Simulation summary

Compound & Space group & Theory & Near-Fermi-level density of states (DOS, window half-width ≈ 0.4 eV) [states/eV per atom] \\
\hline
Au2 Ba3 P4 Zn2 & P$\bar{3}$m1, No. 164 & v2-sregTM & 0.182 \\